| compound | method | remark | d-band centre of top-layer Ir relative to the Fermi level [eV] |
|---|---|---|---|
| Ir(111) under 3% of biaxial tension | r2SCAN+rVV10 | the program warned about an electronic state | -2.11 |